Task: estimate the r2SCAN result for Sc₄InAlN₆ (C2/m, #12) (uniaxial strain ∥ [001]: +1%).
Answer: static relative permittivity 44.9

Q: What does r2SCAN+D4 give for BiSbSTe₂ (R3m, #160) (+2% biaxial strain parallel to (0001))?
A: The hole effective mass (harmonic mean over directions) is 0.678 mₑ, the total energy per atom referenced to zero strain is 5.893 meV atom⁻¹ and the mean in-plane normal stress in the tension-positive convention is 1.517 GPa.

Task: estimate the PET-OMat-S (machine-learned potential) result for Co₃Pt₂Mn₂ (I4/mmm, #139).
Answer: lowest zone-centre optic mode frequency (negative when imaginary) 69.65 cm-1

Q: What does LDA give for MgGeO₂ (P4mm, #99)?
A: The hole effective mass (harmonic mean over directions) is 1.597 mₑ.